Crystal	Theory	Density of states within about 0.4 eV of the Fermi level [states/eV per atom]
AlB2-type BaGa2	PBEsol	0.632